formula; symmetry; case; method; remark; result
Cr3Ir; Pm-3n; +3% biaxial strain in the (001) plane; PET-OMat-S (machine-learned potential); -; "energy relative to the unstrained cell 29.16 meV/atom; mean in-plane stress, positive in tension 11.53 GPa"
Sn₂PbSe₃; No. 71; (001) plane strained biaxially by +2.25%; r²SCAN; -; "energy relative to the unstrained cell 7.918 meV/atom; mean in-plane stress, positive in tension 1.974 GPa"
TaV2Ge2; P4/mbm; +2% uniaxial strain along [100]; MACE-MPA-0 (machine-learned potential); -; "energy relative to the unstrained cell 4.228 meV/atom; uniaxial stress, positive in tension 4.450 GPa"
InGaAl2P2SbAs; Cm; -1% biaxial strain in the (010) plane; PBEsol; -; "energy relative to the unstrained cell 1.997 meV/atom; mean in-plane stress, positive in tension -1.332 GPa"
kesterite-type SnZnCu₂S₄; -; ε_[110] = -3.6%, uniaxial; PBEsol; -; "energy relative to the unstrained cell 7.133 meV/atom; uniaxial stress, positive in tension -3.123 GPa"
SnPbSeTe; No. 25; (001) plane strained biaxially by -1.2%; SOGGA; -; "energy relative to the unstrained cell 2.550 meV/atom; mean in-plane stress, positive in tension -1.213 GPa"
HfSnS2Te2; P-3m1; +1% biaxial strain in the (0001) plane; r2SCAN+D3(BJ); doubtful; energy relative to the unstrained cell 2.026 meV/atom
Al₆Co₆Ti; No. 71; (001) plane strained biaxially by -1%; EAM (force field); doubtful: it relaxed to a cell whose proportions differ from the given one's by over 8%; "energy relative to the unstrained cell 1.172 meV/atom; mean in-plane stress, positive in tension -1.303 GPa"
Sn₅S₇; No. 164; (0001) plane strained biaxially by -1.6%; rev-vdW-DF2; doubtful; energy relative to the unstrained cell 3.345 meV/atom
Ga₂IBr; No. 12; -2.4% biaxial (001) strain at constant perpendicular cell length; r2SCAN+D3(BJ); -; "energy relative to the unstrained cell 8.346 meV/atom; mean in-plane stress, positive in tension -1.591 GPa"
Hg4Zn3Se2Te5; R3m; +4.5% shear strain between [1-100] and [0001]; Stillinger-Weber (force field); -; "energy relative to the unstrained cell 3.145 meV/atom; shear stress 0.760 GPa"
SnS; P21/m; +3% biaxial strain in the (010) plane; PBEsol; -; "energy relative to the unstrained cell 7.033 meV/atom; mean in-plane stress, positive in tension 1.656 GPa"
Sn₂GePb; No. 122; ε_[001] = -0.75%, uniaxial; SevenNet-0 (machine-learned potential); -; "energy relative to the unstrained cell 0.108 meV/atom; uniaxial stress, positive in tension -0.131 GPa"
La3AsS3; P21/m; +1.6% uniaxial strain along [001]; PBEsol; -; "energy relative to the unstrained cell 1.602 meV/atom; uniaxial stress, positive in tension 1.148 GPa"
Hg₃CdS₄; No. 160; uniaxially strained by +2.4% along [11̄00], zero transverse strain; r²SCAN; -; "energy relative to the unstrained cell 3.703 meV/atom; uniaxial stress, positive in tension 2.012 GPa"
NaCsBr₂; No. 129; (001) plane strained biaxially by +1.5%; PBEsol; -; "energy relative to the unstrained cell 1.594 meV/atom; mean in-plane stress, positive in tension 0.461 GPa"